Computed values

At the GGA-PBE level, TiSiCO6 (P2) (remark: doubtful: the cell and its end members may not have kept one structure) shows an energy of mixing from TiSi2O6 and TiC2O6 in the C222 structure of -0.614 meV/atom.